At the r2SCAN+rVV10 level, AgZn2GaTe4 in I-42m shows a binding energy of a hydrogen-like donor of 11.4 meV, an orbital radius of a hydrogen-like donor of 56.9 Å and a static permittivity that screens a point charge of 11.1.